Computed values

HSE06+D3(BJ)//r²SCAN+rVV10 predicts that a single Rh adatom on α-cristobalite SiO2(101) with 4.9 F per nm² (no reaction with the surface) (remark: the same calculation in r2SCAN+rVV10 missed its lab check; an atom lies within the surface) has a binding energy against the free atom (positive if bound) of 0.54 eV.

RPBE predicts that a single Sn adatom on Ti(0001) (unreacted with the surface) (remark: the same calculation in r2SCAN+rVV10 missed its lab check; the slab's magnetism may be an artefact) has a binding energy against the free atom (positive if bound) of 3.78 eV.

RPBE gives a single Ir adatom on bare CoSi2(111), ending in a Si-Co-Si trilayer (including any reaction with the surface) (remark: the same calculation in r2SCAN+rVV10 missed its lab check; it reacts with the surface, and a lower structure may well be missing) a binding energy against the free atom (positive if bound) of 6.94 eV.

r²SCAN+rVV10 gives a single Co adatom on graphene (unreacted with the surface) (remark: this method missed its lab check) a binding energy against the free atom (positive if bound) of 0.81 eV.